First-principles data

We ran WC on CaAlGaB2O7 [R3c] (remark: doubtful: it includes the strain energy of another functional's geometry) and found that its mixing enthalpy with respect to R-3c CaAl2B2O7 and R-3c CaGa2B2O7 is -0.828 meV/atom.